rev-vdW-DF2 run on solid Zr(C13H14)Br2 (C13H14 has SMILES CC(C)(c1ccc[cH-]1)c1ccc[cH-]1), molecular crystal, space group P21/m, 2 formula units per primitive cell finished: mean distance between bonded zirconium and bromine atoms = 2.599 angstrom, mean distance between bonded zirconium and carbon atoms = 2.506 angstrom, nearest C–H distance between neighboring molecules = 2.59 angstrom, nearest Br–H distance between neighboring molecules = 2.78 angstrom, shortest intermolecular H···H distance = 2.40 angstrom